At the ωB97M-V/C-PCM//B3LYP-D4 with no outer waters level, the binding of the C<sub>5</sub>H<sub>10</sub>NO<sub>2</sub>S⁻ anion to [Co(H<sub>2</sub>O)<sub>6</sub>]²⁺ yielding [Co(C<sub>5</sub>H<sub>10</sub>NO<sub>2</sub>S)(H<sub>2</sub>O)<sub>3</sub>]⁺ + 3 H<sub>2</sub>O in water (ligand, in any protonation state: L-methioninate) (remark: the same calculation in ωB97M-V/SMD missed its lab check) shows a log10 of the complex formation constant at 25 °C of 19.4. At the PBE0-D3(BJ)/SMD//B3LYP-D4 with no outer waters level, [Ga(HO<sub>2</sub>)<sub>2</sub>(H<sub>2</sub>O)<sub>4</sub>]⁺(aq) + HO<sub>2</sub>⁻(aq) ⇌ [Ga(HO<sub>2</sub>)<sub>3</sub>(H<sub>2</sub>O)<sub>2</sub>](aq) + 2 H<sub>2</sub>O (ligand, in any protonation state: peroxide) (remark: the same calculation in ωB97M-V/SMD missed its lab check; the method's mean absolute error on like measurements is 8.8 log units) shows a log10 of the complex formation constant at 25 °C of 17.0. At the r2SCAN-D4/SMD//B3LYP-D4 with 12 explicit outer waters level, the aqueous equilibrium [AgI(H2O)] + I⁻ ⇌ [AgI2(H2O)]⁻ (remark: the same calculation in ωB97M-V/SMD missed its lab check; the method's mean absolute error on like measurements is 1.9 log units) shows a log10 of the complex formation constant at 25 °C of 5.3. At the ωB97M-V/SMD//B3LYP-D4 with no outer waters level, [Cu(H<sub>2</sub>O)<sub>4</sub>]⁺(aq) + C<sub>3</sub>H<sub>3</sub>N<sub>2</sub>⁻(aq) ⇌ [Cu(C<sub>3</sub>H<sub>4</sub>N<sub>2</sub>)(OH)](aq) + 3 H<sub>2</sub>O (ligand, in any protonation state: pyrazole) (remark: this method missed its lab check; the method's mean absolute error on like measurements is 8.1 log units) shows a log10 of the complex formation constant at 25 °C of 18.3 and a ΔG° of reaction at 25 °C of -104.6 kJ mol⁻¹. At the r2SCAN-D4/SMD//B3LYP-D4 with no outer waters level, the reaction [Ga(H<sub>2</sub>O)<sub>6</sub>]³⁺ + HO<sub>2</sub>⁻ ⇌ [Ga(HO<sub>2</sub>)(H<sub>2</sub>O)<sub>5</sub>]²⁺ + H<sub>2</sub>O in aqueous solution (ligand, in any protonation state: peroxide) (remark: the same calculation in ωB97M-V/SMD missed its lab check; the method's mean absolute error on like measurements is 8.8 log units) shows a log10 of the complex formation constant at 25 °C of 21.7. At the r2SCAN-D4/SMD//B3LYP-D4 with no outer waters level, the aqueous equilibrium [Co(H2O)6]³⁺ + C6H4N3⁻ ⇌ [Co(C6H4N3)(H2O)5]²⁺ + H2O (ligand, in any protonation state: benzotriazole) (remark: the same calculation in ωB97M-V/SMD missed its lab check; the method's mean absolute error on like measurements is 8.8 log units; a ligand is largely a radical, so the oxidation state is only formal) shows a log10 of the complex formation constant at 25 °C of 16.7. According to r2SCAN-D4/SMD//B3LYP-D4 with 12 explicit outer waters, [Ga(C<sub>3</sub>H<sub>4</sub>N<sub>2</sub>)(H<sub>2</sub>O)<sub>5</sub>]³⁺(aq) + C<sub>3</sub>H<sub>4</sub>N<sub>2</sub>(aq) ⇌ [Ga(C<sub>3</sub>H<sub>4</sub>N<sub>2</sub>)<sub>2</sub>(H<sub>2</sub>O)<sub>4</sub>]³⁺(aq) + H<sub>2</sub>O (ligand, in any protonation state: pyrazole) (remark: the same calculation in ωB97M-V/SMD missed its lab check; the method's mean absolute error on like measurements is 1.9 log units) has a log10 of the complex formation constant at 25 °C of 2.8. At the ωB97M-V/SMD//B3LYP-D4 with no outer waters level, the reaction [Ni(H<sub>2</sub>O)<sub>6</sub>]²⁺ + C<sub>3</sub>H<sub>3</sub>N<sub>2</sub>⁻ ⇌ [Ni(C<sub>3</sub>H<sub>4</sub>N<sub>2</sub>)(OH)(H<sub>2</sub>O)<sub>4</sub>]⁺ + H<sub>2</sub>O in aqueous solution (ligand, in any protonation state: imidazole) (remark: this method missed its lab check; the method's mean absolute error on like measurements is 8.1 log units) shows a log10 of the complex formation constant at 25 °C of 10.3 and a ΔG° of reaction at 25 °C of -58.6 kJ mol⁻¹. According to PBE0-D3(BJ)/SMD//B3LYP-D4 with no outer waters, the displacement of one H<sub>2</sub>O from aqueous [Ru(H<sub>2</sub>O)<sub>6</sub>]³⁺ by C<sub>4</sub>H<sub>4</sub>O<sub>4</sub>²⁻ to form [Ru(C<sub>4</sub>H<sub>5</sub>O<sub>4</sub>)(OH)(H<sub>2</sub>O)<sub>4</sub>]⁺ (ligand, in any protonation state: succinate) (remark: the same calculation in ωB97M-V/SMD missed its lab check; the method's mean absolute error on like measurements is 8.8 log units) has a log10 of the complex formation constant at 25 °C of 28.5. According to ωB97M-V/C-PCM//B3LYP-D4 with no outer waters, C<sub>5</sub>H<sub>8</sub>NO<sub>2</sub>⁻ binding to [Ru(H<sub>2</sub>O)<sub>6</sub>]³⁺ in water to give [Ru(C<sub>5</sub>H<sub>8</sub>NO<sub>2</sub>)(H<sub>2</sub>O)<sub>4</sub>]²⁺ with release of 2 H<sub>2</sub>O (ligand, in any protonation state: L-prolinate) (remark: the same calculation in ωB97M-V/SMD missed its lab check) has a log10 of the complex formation constant at 25 °C of 39.5. According to ωB97M-V/C-PCM//B3LYP-D4 with no outer waters, the binding of Br⁻ to [Cu(H<sub>2</sub>O)<sub>6</sub>]²⁺ in water to give [CuBr(H<sub>2</sub>O)<sub>4</sub>]⁺ and 2 H<sub>2</sub>O (remark: the same calculation in ωB97M-V/SMD missed its lab check) has a log10 of the complex formation constant at 25 °C of 6.6. According to PBE0-D3(BJ)/SMD//B3LYP-D4 with 12 explicit outer waters, the binding of the C<sub>3</sub>H<sub>3</sub>N<sub>2</sub>⁻ anion to [Sn(H<sub>2</sub>O)<sub>5</sub>]²⁺ yielding [Sn(C<sub>3</sub>H<sub>4</sub>N<sub>2</sub>)(OH)(H<sub>2</sub>O)<sub>2</sub>]⁺ + 2 H<sub>2</sub>O in water (ligand, in any protonation state: pyrazole) (remark: the same calculation in ωB97M-V/SMD missed its lab check; the method's mean absolute error on like measurements is 2.2 log units) has a log10 of the complex formation constant at 25 °C of 11.8. At the PBE0-D3(BJ)/SMD//B3LYP-D4 with no outer waters level, the binding of the H<sub>3</sub>SiO<sub>4</sub>⁻ anion to [Sr(H<sub>2</sub>O)<sub>9</sub>]²⁺ yielding [Sr(H<sub>3</sub>SiO<sub>4</sub>)(H<sub>2</sub>O)<sub>6</sub>]⁺ + 3 H<sub>2</sub>O in water (ligand, in any protonation state: silicate) (remark: the same calculation in ωB97M-V/SMD missed its lab check; the method's mean absolute error on like measurements is 8.8 log units) shows a log10 of the complex formation constant at 25 °C of 6.3. According to r2SCAN-D4/SMD//B3LYP-D4 with no outer waters, the reaction [Cr(H<sub>2</sub>O)<sub>6</sub>]³⁺ + C<sub>6</sub>H<sub>4</sub>N<sub>3</sub>⁻ ⇌ [Cr(C<sub>6</sub>H<sub>5</sub>N<sub>3</sub>)(OH)(H<sub>2</sub>O)<sub>4</sub>]²⁺ + H<sub>2</sub>O in aqueous solution (ligand, in any protonation state: benzotriazole) (remark: the same calculation in ωB97M-V/SMD missed its lab check; the method's mean absolute error on like measurements is 8.8 log units) has a log10 of the complex formation constant at 25 °C of 18.7. According to ωB97M-V/SMD//B3LYP-D4 with 12 explicit outer waters plus a DLPNO-CCSD(T) correction found without them, the reaction [Al(H<sub>2</sub>O)<sub>6</sub>]³⁺ + C<sub>2</sub>H<sub>3</sub>O<sub>2</sub>⁻ ⇌ [Al(C<sub>2</sub>H<sub>3</sub>O<sub>2</sub>)(H<sub>2</sub>O)<sub>5</sub>]²⁺ + H<sub>2</sub>O in aqueous solution (ligand, in any protonation state: acetate) (remark: the same calculation in ωB97M-V/SMD missed its lab check; the method's mean absolute error on like measurements is 2.3 log units) has a log10 of the complex formation constant at 25 °C of 3.9. According to ωB97M-V/SMD//B3LYP-D4 with 12 explicit outer waters, the aqueous equilibrium [Zn(H2O)6]²⁺ + C5H8NO2⁻ ⇌ [Zn(C5H8NO2)(H2O)4]⁺ + 2 H2O (ligand, in any protonation state: L-prolinate) (remark: this method missed its lab check; the method's mean absolute error on like measurements is 1.8 log units) has a log10 of the complex formation constant at 25 °C of 7.8 and a ΔG° of reaction at 25 °C of -44.8 kJ mol⁻¹. According to r2SCAN-D4/SMD//B3LYP-D4 with no outer waters, the reaction [Pt(H<sub>2</sub>O)<sub>4</sub>]²⁺ + NO<sub>3</sub>⁻ ⇌ [Pt(NO<sub>3</sub>)(H<sub>2</sub>O)<sub>3</sub>]⁺ + H<sub>2</sub>O in aqueous solution (ligand, in any protonation state: nitrate) (remark: the same calculation in ωB97M-V/SMD missed its lab check; the method's mean absolute error on like measurements is 8.8 log units) has a log10 of the complex formation constant at 25 °C of 7.1. At the r2SCAN-D4/SMD//B3LYP-D4 with no outer waters level, the ligand substitution [Zn(H<sub>2</sub>O)<sub>6</sub>]²⁺ + C<sub>8</sub>H<sub>4</sub>O<sub>4</sub>²⁻ ⇄ [Zn(C<sub>8</sub>H<sub>4</sub>O<sub>4</sub>)(H<sub>2</sub>O)<sub>5</sub>]⁰ + H<sub>2</sub>O in aqueous medium (ligand, in any protonation state: phthalate) (remark: the same calculation in ωB97M-V/SMD missed its lab check; the method's mean absolute error on like measurements is 8.8 log units) shows a log10 of the complex formation constant at 25 °C of 12.2. At the PBE0-D3(BJ)/SMD//B3LYP-D4 with 12 explicit outer waters level, [Cu(H<sub>2</sub>O)<sub>4</sub>]⁺(aq) + SO<sub>4</sub>²⁻(aq) ⇌ [Cu(SO<sub>4</sub>)(H<sub>2</sub>O)<sub>2</sub>]⁻(aq) + 2 H<sub>2</sub>O (ligand, in any protonation state: sulfate) (remark: the same calculation in ωB97M-V/SMD missed its lab check; the method's mean absolute error on like measurements is 2.2 log units) shows a log10 of the complex formation constant at 25 °C of 4.1. At the LC-ωPBE-D3(BJ)/SMD//B3LYP-D4 with no outer waters level, the aqueous equilibrium [Pb(NH3)5]²⁺ + NH3 ⇌ [Pb(NH3)6]²⁺ (remark: the same calculation in ωB97M-V/SMD missed its lab check; the method's mean absolute error on like measurements is 8.8 log units) shows a log10 of the complex formation constant at 25 °C of -2.9. According to PBE0-D3(BJ)/SMD//B3LYP-D4 with 12 explicit outer waters, [Mo(H<sub>2</sub>O)<sub>6</sub>]³⁺(aq) + NH<sub>3</sub>(aq) ⇌ [Mo(NH<sub>3</sub>)(H<sub>2</sub>O)<sub>5</sub>]³⁺(aq) + H<sub>2</sub>O (remark: the same calculation in ωB97M-V/SMD missed its lab check; the method's mean absolute error on like measurements is 2.2 log units) has a log10 of the complex formation constant at 25 °C of 8.4. At the ωB97M-V/SMD//B3LYP-D4 with 12 explicit outer waters level, [Zn(H<sub>2</sub>O)<sub>6</sub>]²⁺ + F⁻ = [ZnF(H<sub>2</sub>O)<sub>5</sub>]⁺ + H<sub>2</sub>O in aqueous solution (remark: this method missed its lab check; the method's mean absolute error on like measurements is 1.8 log units) shows a log10 of the complex formation constant at 25 °C of 2.6 and a ΔG° of reaction at 25 °C of -14.9 kJ mol⁻¹. At the ωB97M-V/SMD//B3LYP-D4 with 12 explicit outer waters plus a DLPNO-CCSD(T) correction found without them level, the aqueous equilibrium [CoCl(H2O)5]²⁺ + Cl⁻ ⇌ [CoCl2(H2O)4]⁺ + H2O (remark: the same calculation in ωB97M-V/SMD missed its lab check; the method's mean absolute error on like measurements is 2.3 log units; a large T1 diagnostic) shows a log10 of the complex formation constant at 25 °C of 0.1. At the LC-ωPBE-D3(BJ)/SMD//B3LYP-D4 with no outer waters level, the binding of the HS⁻ anion to [Zn(H<sub>2</sub>O)<sub>6</sub>]²⁺ yielding [Zn(HS)(H<sub>2</sub>O)<sub>4</sub>]⁺ + 2 H<sub>2</sub>O in water (ligand, in any protonation state: sulfide) (remark: the same calculation in ωB97M-V/SMD missed its lab check; the method's mean absolute error on like measurements is 8.8 log units) shows a log10 of the complex formation constant at 25 °C of 15.2. According to r2SCAN-D4/SMD//B3LYP-D4 with no outer waters, the reaction of [Sn(H<sub>2</sub>O)<sub>5</sub>]²⁺ with HPO<sub>4</sub>²⁻ in water to give [Sn(HPO<sub>4</sub>)(H<sub>2</sub>O)<sub>3</sub>] and 2 H<sub>2</sub>O (ligand, in any protonation state: phosphate) (remark: the same calculation in ωB97M-V/SMD missed its lab check; the method's mean absolute error on like measurements is 8.8 log units) has a log10 of the complex formation constant at 25 °C of 21.8. At the ωB97M-V/C-PCM//B3LYP-D4 with no outer waters level, [Bi(NH<sub>3</sub>)(H<sub>2</sub>O)<sub>7</sub>]³⁺(aq) + NH<sub>3</sub>(aq) ⇌ [Bi(NH<sub>3</sub>)<sub>2</sub>(H<sub>2</sub>O)<sub>6</sub>]³⁺(aq) + H<sub>2</sub>O (remark: the same calculation in ωB97M-V/SMD missed its lab check) shows a log10 of the complex formation constant at 25 °C of 7.1. According to PBE0-D3(BJ)/SMD//B3LYP-D4 with no outer waters, the reaction of [Mg(H<sub>2</sub>O)<sub>6</sub>]²⁺ with C<sub>6</sub>H<sub>4</sub>O<sub>2</sub>²⁻ in water to give [Mg(C<sub>6</sub>H<sub>4</sub>O<sub>2</sub>)(H<sub>2</sub>O)<sub>4</sub>] and 2 H<sub>2</sub>O (ligand, in any protonation state: catecholate) (remark: the same calculation in ωB97M-V/SMD missed its lab check; the method's mean absolute error on like measurements is 8.8 log units) has a log10 of the complex formation constant at 25 °C of 19.9. According to ωB97M-V/C-PCM//B3LYP-D4 with no outer waters, [Ru(H<sub>2</sub>O)<sub>6</sub>]^2+ + NH<sub>3</sub> <=> [Ru(NH<sub>3</sub>)(H<sub>2</sub>O)<sub>5</sub>]^2+ + H<sub>2</sub>O (aqueous) (remark: the same calculation in ωB97M-V/SMD missed its lab check) has a log10 of the complex formation constant at 25 °C of 9.4. At the ωB97M-V/SMD//B3LYP-D4 with no outer waters level, the displacement of one H<sub>2</sub>O from aqueous [Al(H<sub>2</sub>O)<sub>6</sub>]³⁺ by H<sub>2</sub>P<sub>2</sub>O<sub>7</sub>²⁻ to form [Al(H<sub>2</sub>P<sub>2</sub>O<sub>7</sub>)(H<sub>2</sub>O)<sub>5</sub>]⁺ (ligand, in any protonation state: pyrophosphate) (remark: this method missed its lab check; the method's mean absolute error on like measurements is 8.1 log units) shows a log10 of the complex formation constant at 25 °C of 17.8 and a ΔG° of reaction at 25 °C of -101.7 kJ mol⁻¹. According to LC-ωPBE-D3(BJ)/SMD//B3LYP-D4 with no outer waters, the reaction [Mn(H<sub>2</sub>O)<sub>6</sub>]²⁺ + NO<sub>3</sub>⁻ ⇌ [Mn(NO<sub>3</sub>)(H<sub>2</sub>O)<sub>5</sub>]⁺ + H<sub>2</sub>O in aqueous solution (ligand, in any protonation state: nitrate) (remark: the same calculation in ωB97M-V/SMD missed its lab check; the method's mean absolute error on like measurements is 8.8 log units) has a log10 of the complex formation constant at 25 °C of 1.1. According to PBE0-D3(BJ)/SMD//B3LYP-D4 with 12 explicit outer waters, the aqueous equilibrium [Ce(H2O)8]³⁺ + C3H2O4²⁻ ⇌ [Ce(C3H2O4)(H2O)8]⁺ (ligand, in any protonation state: malonate) (remark: the same calculation in ωB97M-V/SMD missed its lab check; the method's mean absolute error on like measurements is 2.2 log units) has a log10 of the complex formation constant at 25 °C of 3.1. According to PBE0-D3(BJ)/SMD//B3LYP-D4 with no outer waters, [Au(NH<sub>3</sub>)<sub>2</sub>(H<sub>2</sub>O)<sub>2</sub>]³⁺(aq) + NH<sub>3</sub>(aq) ⇌ [Au(NH<sub>3</sub>)<sub>3</sub>(H<sub>2</sub>O)]³⁺(aq) + H<sub>2</sub>O (remark: the same calculation in ωB97M-V/SMD missed its lab check; the method's mean absolute error on like measurements is 8.8 log units) has a log10 of the complex formation constant at 25 °C of 18.1.